Simulation summary

Hf5Si3 on AlGaN2(0001) by r²SCAN => specific interface energy γi 0.40 J m⁻²
ZnTe(110)/La₂Zr₂O₇(110) by r²SCAN+rVV10 => separation work 0.47 J m⁻², shortest interatomic distance across the interface 1.92 Å, potential step due to the interface dipole 1.32 eV